Computed values

Crystal	Symmetry	Functional	Result
ordered Hf$_{0.5}$Ti$_{0.5}$B$_2$	Immm, no. 71	r²SCAN	crystal density 8.06 g/cm3; decomposition energy (negative if stable) 29 meV per atom; cohesive energy of the solid 7.03 eV/atom; DOS at E$_F$ 0.11 per eV per atom
β-CuSCN	R3m	HSE	formation energy from the elements 0.13 eV/atom
CaSnTe$_2$	P4/nmm, no. 129	HSE	calculated minimum direct band gap 0.91 eV; calculated E$_g$^SOC 0.74 eV
Co$_2$Pt(0 1 1) slab	Immm, no. 71	r²SCAN	specific surface energy 2.02 J m⁻²